1. NaNbTe2 [P21/m]: r2SCAN+rVV10 total magnetic moment per atom 0.0 μB/atom
2. Al2KMg2SbTe4 [C2]: r2SCAN+rVV10 total magnetic moment per atom 0.0 μB/atom